Compound  Symmetry  Functional  Remark  Formation energy referenced to the Cmmm phases of SrCaCl4 and SrMgCl4 [meV atom⁻¹]
Ca1 Cl8 Mg1 Sr2  Immm  DFT (LDA)  doubtful: it includes the strain energy of another functional's geometry  1.649